Simulation summary

## NiAl(110) slab, initially bare, with O surface coverage of 26.0 atoms per square nanometre, 0.92 nm² supercell
r²SCAN+rVV10 results
remark: a rebuilt layer, which a real surface needn't reach; from a provisional projection
mean pre-modification ICOHP of the unbroken back bonds to Ni for a lifted surface Al atom that binds 4 added O: -1.39 eV
⟨ICOHP⟩ of intact Al–Ni back bonds after modification (lifted surface Al carrying 4 added O): -1.12 eV